Simulation summary

Q: What does r²SCAN on HSE06 geometries give for Si on Hf's site next to W on Hf's site in monoclinic HfO2 [P21/c] (charge -1, spin 1/2, about C1 symmetry) (remark: may be spin-contaminated)?
A: The sum of Hf atomic spin populations is 0.04 electrons, the sum of O atomic spin populations is 0.11 electrons, the sum of Si atomic spin populations is -0.60 electrons and the sum of W atomic spin populations is 1.46 electrons.

Q: What does r²SCAN on HSE06 geometries give for W on Hf's site next to interstitial O in HfZrO4 [Pc] (polar orthorhombic phase, Hf and Zr in alternate (001) planes, charge -1, spin 1/2, about C1 symmetry)?
A: The sum of Hf atomic spin populations is 0.02 electrons, the sum of O atomic spin populations is 0.20 electrons, the sum of W atomic spin populations is 0.74 electrons and the sum of Zr atomic spin populations is 0.04 electrons.